When *CHCHCHCHC + *O → *CCHCHCHC + *OH on Ru(0001) is calculated with RPBE//rev-vdW-DF2, the transition-state energy relative to the separately adsorbed reactants is 1.39 eV.
When the reaction PhMe* + O* → cyclo[C(CH2)CHCHCHCHCH]* + OH* on Mo(110) is calculated with RPBE//rev-vdW-DF2, the transition-state energy relative to the separately adsorbed reactants is 1.34 eV.
We ran RPBE//rev-vdW-DF2 on the reaction CH2CCH2* + O* → CH2CCH* + OH* on Ir(111) and found that its transition-state energy relative to the separately adsorbed reactants is 1.43 eV.
When the reaction Rh(CH2CHCH2)3* + H* → Rh(CH2CHCH2)2* + CH3CHCH2* on Rh(111) precovered with 12.7 H per nm² (1.57 nm² cell) is calculated with r2SCAN+rVV10//rev-vdW-DF2 (remark: the same calculation in rev-vdW-DF2 missed its lab check on clean surfaces' barriers; the path may rise further; only an estimate, as no saddle converged; the slab's lower magnetic state isn't used), the transition-state energy relative to the separately adsorbed reactants is 0.50 eV.